First-principles data

Formula & Space group & Case & Functional & Remark & Substitution energy [eV] \\
\hline
stannite HgCu$_{2}$GeS$_{4}$ & - & substitutional P on the Hg site (PHg), 1-in-4 replacement & SevenNet-l3i5 (machine-learned potential) & - & 1.4 \\
In$_{3}$CuNi & P3m1 & substitutional Pb on the In site (PbIn) (next to 3 Cu, 6 In and 2 Ni), 1-in-18 replacement & PBEsol & - & 0.8 \\
AlGa$_{3}$Zn$_{4}$Ca$_{2}$ & C222 & substitutional Pb on the Ga site (PbGa) (5-fold site), 1-in-9 replacement & r²SCAN & - & 0.5 \\
Mg2Pt3Si & R-3m & Pb substituting for Mg, 1 in 8 & HSE06 & doubtful: it includes the strain energy of another functional's geometry & 2.1 \\
HgNa$_{3}$F$_{6}$ & R3 & substitutional Au on the Hg site (AuHg), 1-in-4 replacement & r²SCAN & - & -0.7 \\
Mo$_{3}$NbSe$_{6}$Te$_{2}$ & P1 & substitutional Sb on the Se site (SbSe) (site 1 of 6), 1-in-12 replacement & r2SCAN+D3(BJ)-ATM & doubtful: it includes the strain energy of another functional's geometry & 1.8 \\
NbRbCs$_{2}$OF$_{5}$ & I4mm & substitutional Ta on the Nb site (TaNb), 1-in-4 replacement & r2SCAN+SOC & doubtful: a missing or small moment may come from starting with too little spin, or none & 0.0 \\
AlMn & P4/mmm & substitutional Sb on the Al site (SbAl), 1-in-16 replacement & HSE06 & doubtful: it includes the strain energy of another functional's geometry & 1.0 \\
Ag$_{11}$Sr$_{3}$ & C2/m & substitutional Hf on the Sr site (HfSr) (16-fold site), 1-in-6 replacement & optPBE-vdW & doubtful: it includes the strain energy of another functional's geometry & 2.5 \\
SnPd$_{6}$Mg$_{5}$ & P2/m & substitutional Zn on the Pd site (ZnPd) (next to 7 Mg, 6 Pd and 1 Sn), 1-in-12 replacement & WC & doubtful: it includes the strain energy of another functional's geometry & 1.1 \\
LiO$_{8}$ & P$\bar{1}$ & substitutional Na on the Li site (NaLi), 1-in-4 replacement & optB88-vdW & doubtful: it includes the strain energy of another functional's geometry & 0.4 \\
Ga$_{2}$Cu$_{2}$MgSr & C2/m & substitutional Zn on the Mg site (ZnMg), 1-in-4 replacement & SevenNet-0 (machine-learned potential) & - & 0.2 \\
Pt$_{12}$CrMg$_{3}$ & P4/mmm & substitutional Zn on the Mg site (ZnMg) (site 1 of 2), 1-in-6 replacement & PET-OMat-S (machine-learned potential) & - & 1.0 \\
Ti$_{2}$SiN & P6$_{3}$/mmc & substitutional Bi on the Si site (BiSi), 1-in-8 replacement & vdW-DF2 & doubtful: it includes the strain energy of another functional's geometry & 2.3 \\
Mg3Hg2Se5 & I-4m2 & P substituting for Se (next to 4 Hg), 1 in 25 & HSE06 & doubtful: a missing or small moment may come from starting with too little spin, or none & 1.9 \\
Ta$_{2}$PtS$_{6}$ & C2/m & substitutional P on the S site (PS) (site 1 of 3), 1-in-18 replacement & SOGGA & doubtful: it includes the strain energy of another functional's geometry & 1.5 \\